Calculations on the reaction O-Sb(OEt)2* + H2O + H2O → O-Sb(OH)(OEt)* + EtOH + H2O (co-reactant's ligand exchange; following O-H* + Sb(OEt)3 → O-Sb(OEt)2* + EtOH; the grafted Sb is bonded to one O of the surface) on hydroxylated (101) surface of α-cristobalite SiO₂, 4.9 OH nm⁻², all single silanols (lateral cell area of 1.63 nm²) with r²SCAN+rVV10 yield a TS bond distance H-O, shorter of the two bonds formed in the reaction of 1.08 Å, a TS bond distance H-O, longer of the two bonds formed in the reaction of 1.22 Å, a d(Sb–O) at the TS (bond formed) of 2.19 Å, a R(O-H) in the transition-state geometry, shorter of the two bonds broken of 1.20 Å, a transition-state interatomic distance of the O–H bond broken in the reaction, larger of two values of 1.37 Å and a R(Sb-O) in the transition-state geometry, bond broken of 2.09 Å.